First-principles data

formula; symmetry; case; method; remark; calculated band-gap energy [eV]; expt.
thortveitite-type scandium disilicate; -; +1% [001] uniaxial strain; mTASK; -; 6.2; -
HfTa2Zr3N6; P-6m2; -; HSE06; -; 0.0; -
SrCaTe2; P4/mmm; -; GGA-PBEsol; -; 1.4; -
thortveitite-type scandium pyrogermanate; -; -3% biaxial strain parallel to (100); HSE06; -; 6.3; -
Ca2PF; Pmmn, no. 59; +1% biaxial strain parallel to (001); r²SCANh; -; 2.1; -
Pd2LaCaAs2; P-3m1, no. 164; +1.2% [11-20] uniaxial strain; r²SCAN; -; 0.0; -
In3Zn3Pt2PdZr3; Imm2, no. 44; -; r²SCAN; -; 0.0; -
SiTeS4; P2/m, no. 10; -; HSE06+D3(BJ); -; 0.7; -
Ag2PdTi; Pmmn, no. 59; -; r²SCAN; -; 0.0; -
Ga4P2AsSb; Pmm2, no. 25; at the lattice parameters of Al4P2AsSb; r²SCAN; -; 0.8; -
Bi2RbNaSe4; C2, no. 5; -; M06-HF; -; 6.6; -
GaB3N2Sb2; Imm2, no. 44; -; rev-vdW-DF2; -; 0.0; -
AlInCaSe4; I-4, no. 82; -; mTASK; -; 4.1; -
Mg2GeSiAs4; I-4; on the lattice of Mg2SnSiAs4; HSE06; -; 1.6; -
LaAuS2; Pmma; -; HISS; -; 0.9; -
In4GaP5; I-4; -; HSE06; -; 1.6; Ga0.2In0.8P (alloy, F-43m): band gap = 1.54 eV (single crystal, 300 K, direct, absorption)
CsNbF6 (cesium hexafluoroniobate); R-3m, no. 166; -; DD-r²SCANH; -; 11.2; -
Rb2PtSe2; Immm; on the lattice of Rb2PtS2; optB86b-vdW; -; 1.0; -
Ni2AuLa2; Immm, no. 71; -; HSE06; -; 0.0; -
Ga3In2As2Sb3; R3m, no. 160; -; r²SCAN+rVV10; -; 0.0; -
Cu3Co3La3Ca2Li; C2, no. 5; -; GGA-PBEsol; -; 0.0; -
Hf5GeN8; R-3m, no. 166; -; HSE06; -; 1.7; -
Rh2Ir2Fe; Cm, no. 8; -; LDA; not the ground state; 0.0; -
full-Heusler TiRh2Mn; -; at the lattice parameters of MnRh2Ga; GGA-PBEsol; -; 0.0; -
LaMg2Ag4; I4/mmm; on the lattice of SrMg2Ag4; r²SCAN+rVV10; -; 0.0; -
Al2GaP2As; P3m1, no. 156; external pressure of 1.5 GPa; GW (G0W0@HSE06); -; 2.2; -
YZr3Al8; R3m; -; HSE06; -; 0.0; -
AgRhPt2Al4; P4mm; -; r²SCAN+SOC; -; 0.0; -
rhombohedral Al4C3; R-3m; -1.5% uniaxial strain along [1-100], other dimensions held; DSH; -; 2.2; unstrained Al4C3 (R-3m): band gap = 3.0 eV (approximate value)
Ba3In2As3P; C2; at 3 GPa; HISS; -; 1.8; -
NiCuBa2O4; C2/m, no. 12; -; PBEsol+SOC; -; 0.3; -
CdHgZn2S4; P-42m; -; MS2; -; 1.2; -